Simulation summary

formula	theory	remark	result
a single Ta adatom on Rh(111) under 1.5% of biaxial tension	r2SCAN+rVV10	not checked against measurements; the slab's magnetism may be an artefact	hopping diffusion barrier in the easiest direction 0.423 eV
a single Ru adatom on Cu(111) with Cr in a quarter of its top layer	r2SCAN+rVV10	not checked against measurements; the search for paths was incomplete; the program warned about an electronic state; functionals disagree on its spin; the added element's arrangement is assumed	hopping diffusion barrier in the easiest direction 0.057 eV; barrier for exchange with a surface atom 0.752 eV
O adatom on Ni(100)	RPBE	the same calculation in r2SCAN+rVV10 missed its lab check on barriers	hopping diffusion barrier in the easiest direction 0.569 eV
P adatom on Al(111)	RPBE	the same calculation in r2SCAN+rVV10 missed its lab check on barriers	hopping diffusion barrier in the easiest direction 0.374 eV
lone Ga ad-atom directly on InP(110), with no layer in between	DFT (PBEsol)	the same calculation in r2SCAN+rVV10 missed its lab check on barriers	hopping diffusion barrier in the easiest direction 0.332 eV; hopping diffusion barrier in the second easiest direction 0.564 eV
individual Cu adatom on the (2×1) reconstruction of Ge(100) with all dimer atoms singly H-terminated	rev-vdW-DF2	the same calculation in r2SCAN+rVV10 missed its lab check on barriers; the adatom is metastable, as it's lower once it enters or rearranges the surface; it may sink or react before it hops	hopping diffusion barrier in the easiest direction 0.621 eV; hopping diffusion barrier in the second easiest direction 0.816 eV
individual silver atom adsorbed on the (111) surface of iridium under an equibiaxial compressive strain of 1.5%	r2SCAN+rVV10	not checked against measurements	hopping diffusion barrier in the easiest direction 0.103 eV
single Co atom adsorbed on a pseudomorphic Rh bilayer on Ru(0001)	r2SCAN+rVV10	not checked against measurements; the program warned about an electronic state; the slab's magnetism may be an artefact; the added element's arrangement is assumed	hopping diffusion barrier in the easiest direction 0.174 eV
individual titanium atom adsorbed on the (111) surface of gold under an equibiaxial compressive strain of 1.5%	RPBE	not checked against measurements; the adatom is metastable, as it's lower once it enters or rearranges the surface	hopping diffusion barrier in the easiest direction 0.030 eV; barrier for exchange with a surface atom 0.130 eV
Zn adatom on W(211)	r2SCAN+rVV10	this method missed its lab check on barriers; the program warned about an electronic state; the slab's magnetism may be an artefact	hopping diffusion barrier in the easiest direction 0.346 eV; hopping diffusion barrier in the second easiest direction 1.000 eV